According to HSE06, trigonal YCrTaO6 in P-31c has a magnitude of the largest Cr magnetic moment within atomic spheres of 1.70 μ_B. At the r²SCAN level, Li4PmTm3Se8 in R-3m shows an effective mass of electrons of 0.49 m_e. At the r²SCAN level, tetragonal Sr2Ca2Mg in I4/mmm shows a zz component of the Sr electric-field-gradient tensor in its principal axis system of -0.47 ×10²¹ V/m², an EFG asymmetry parameter η at the Sr site of 0.00, a magnitude of C_Q(Sr) of 3.43 MHz, a highest Sr NQR frequency of 0.572 MHz, a zz component of the Ca electric-field-gradient tensor in its principal axis system of 0.05 ×10²¹ V/m² and an EFG asymmetry parameter η at the Ca site of 0.00. At the r²SCAN level, monoclinic Li2Cu4S3 in C2/m shows a cell volume per atom of 15 Å³ per atom. At the r²SCAN level, orthorhombic Pa4OsRh3 in Pmm2 shows a mean interband ε″ (800–2500 nm) of 36. At the HSE06 level, C14H18Ag2I4N2 in P-1 shows a calculated E_g^dir of 2.71 eV, a calculated SOC-corrected band gap of 2.30 eV and a calculated direct gap E_g,dir with spin-orbit coupling included of 2.51 eV. According to r²SCAN, cubic HfFeCoSn in F-43m has an interband contribution to ε_2 at 0.5 eV of 30, an interband contribution to ε_2 at 0.75 eV of 30, an interband contribution to ε_2 at 1 eV of 20, an interband contribution to ε_2 at 1.25 eV of 19, an interband contribution to ε_2 at 1.5 eV of 16 and an interband contribution to ε_2 at 2 eV of 15. According to r²SCAN, Er2Ge2O7 in P41212 has an electron occupation of the 2p subshell per oxygen atom of 5.0 and a band center ε_2p − E_VBM of occupied O states of -1.80 eV. At the r²SCAN level, SrZn3Al4 in P4/mmm shows an unscreened Drude plasma frequency ħω_p of 5.62 eV, a minimum unscreened plasma energy over polarizations of 3.43 eV, a lowest plasmon energy of 12.78 eV, a solar energy absorption of an opaque layer of 36 %, a visible light transmittance of a 10 nm film of 16 % and an energy width ΔE of the hyperbolic window of 0.00 eV. At the r²SCAN level, orthorhombic Ni4GaSi in Pmc21 shows a formation enthalpy of -0.4 eV per atom. At the r2SCAN shifted to the HSE06 gap level, monoclinic RbCeNbO5 in C2/c shows a long-wavelength limit of the optical refractive index n_∞ of 1.87, a high-frequency dielectric constant ε_∞ of 3.51, a refractive index at 589 nm of 1.92, a long-wavelength birefringence of 0.156, a birefringence value (Δn) at λ = 589 nm of 0.174 and an Abbe number V_d of 28. At the r2SCAN+rVV10 shifted to the HSE06 gap level, trigonal CsAg3SeS in P3m1 shows a real part of the refractive index at 589 nm with the electric field perpendicular to c of 2.46 and a refractive index n in the crystallographic c direction at λ = 589 nm of 2.33. At the r²SCAN level, cubic ZrPd2Cd in Fm-3m shows a cell volume per atom of 18 Å³ per atom. According to r²SCAN, tetragonal SrNi4Al8 in I4/mmm has a mean interband ε″ (800–2500 nm) of 39. At the r2SCAN+rVV10 level, PdSnBi in F-43m shows an interband contribution to ε_2 at 3 eV of 9.5 and an interband contribution to ε_2 at 5 eV of 6.8. According to r2SCAN+rVV10, monoclinic K2Li2UTe4 in C2/m has a band center ε_5s − E_VBM of occupied Te states of -10.11 eV, an electron occupation of the 5p subshell per tellurium atom of 4.8 and a band center ε_5p − E_VBM of occupied Te states of -1.68 eV. According to r²SCAN, cubic RhIrGa2 in Fm-3m has a shear elastic modulus of 64.2 GPa, a Young's modulus of elasticity of 176 GPa, a Poisson coefficient of 0.37, a theoretical density of 13.2 g/cm³, a modulus of hydrostatic compression of 228 GPa and an A_U of 0.32. According to r²SCAN, monoclinic PdPtBi in C2/m has a calculated SOC-corrected band gap of 0.00 eV. According to r²SCAN, orthorhombic V2Ni2Ga in Cmmm has an average QTAIM atomic volume of V of 10.6 Å3, an average QTAIM atomic volume of Ni of 12.6 Å3 and an average QTAIM atomic volume of Ga of 15.0 Å3. According to r²SCAN, hexagonal La2PdGa3 in P63/mmc has a zz component of the La electric-field-gradient tensor in its principal axis system of 15.6 ×10²¹ V/m², an EFG asymmetry parameter η at the La site of 0.00, a magnitude of C_Q(La) of 77.8 MHz, a highest La NQR frequency of 16.7 MHz, a zz component of the Pd electric-field-gradient tensor in its principal axis system of -1.34 ×10²¹ V/m² and an EFG asymmetry parameter η at the Pd site of 0.00. At the HSE06 level, NiMn2O8 in P-3 shows a calculated E_g^dir of 2.41 eV. At the r²SCAN level, triclinic Rb3Ag2HP4O14 in P-1 shows an electron density-of-states effective mass of 11 m_e, a N_C (300 K) of 9.6e+20 cm⁻³, a spacing of the two lowest conduction bands in the spin channel of the CBM of 0.00 eV, an effective mass of holes of 3.4 m_e, a density of states effective mass of holes of 11 m_e and an effective density of states for holes at room temperature of 9.1e+20 cm⁻³. According to r²SCAN, monoclinic CsRb2HgF6 in P21/c has a m_h* (∥ b) of 20 m_e and an a-axis hole mass m_h,a of 24 m_e. According to r2SCAN shifted to the HSE06 gap, rhombohedral CsK(BF4)2 in R-3m has a long-wavelength limit of the optical refractive index n_∞ of 1.37, a high-frequency dielectric constant ε_∞ of 1.88, a refractive index at 589 nm of 1.38, a long-wavelength birefringence of 0.000, a birefringence value (Δn) at λ = 589 nm of 0.000 and an Abbe number V_d of 130. At the r2SCAN+rVV10 level, antiperovskite Sr3PbO in Pm-3m shows a K_0 of 49 GPa. According to r²SCAN, rhombohedral CuAu4Zn2Al in R-3m has an interband contribution to ε_2 at 3 eV of 9.9 and an interband contribution to ε_2 at 5 eV of 4.1. According to r²SCAN, rhombohedral Na4Np3TiS8 in R-3m has a plasma frequency of 0.29 eV, an RMS Fermi velocity of 1.43 ×10⁵ m/s, a product of electrical resistivity ρ and carrier mean free path λ of 912 ×10⁻¹⁶ Ω m², a ħω_p,min of 0.14 eV, a ħω_p (max) of 0.34 eV and a product of resistivity and electron mean free path along the most favourable axis of 668 ×10⁻¹⁶ Ω m². At the r²SCAN level, orthorhombic Ca6Pt5Ag in Cmmm shows a C44 of 34.6 GPa, a C55 of 35.2 GPa and a C66 of 25.6 GPa. At the r2SCAN shifted to the HSE06 gap with spin–orbit coupling level, triclinic Bi3InTa4O16 in P1 shows a direct absorption edge (α = 1 μm⁻¹) of 4.04 eV, a calculated blueshift of the absorption onset from the bandgap of 0.12 eV, a direct absorption edge (α = 10 μm⁻¹) of 4.38 eV, a 589 nm absorption coefficient due to k-conserving transitions of 0.00 per μm and an ideal solar conversion efficiency of a 0.5 micron thick PV cell without phonon-assisted absorption of 0.0 %. According to r2SCAN+rVV10, orthorhombic BaGaBi3 in Pmn21 has an energy width ΔE of the hyperbolic window of 0.00 eV and a mean interband ε″ (800–2500 nm) of 41. At the r2SCAN+U+rVV10 level, tetragonal CdIn2CrCl6 in I4/m shows an energy above the ground-state hull of 27 meV atom⁻¹ and a theoretical density of 3.97 g/cm³. At the r²SCAN level, tetragonal TaVCo2 in P4/mmm shows an interband contribution to ε_2 at 0.5 eV of 54, an interband contribution to ε_2 at 0.75 eV of 33, an interband contribution to ε_2 at 1 eV of 23, an interband contribution to ε_2 at 1.25 eV of 18, an interband contribution to ε_2 at 1.5 eV of 19 and an interband contribution to ε_2 at 2 eV of 21.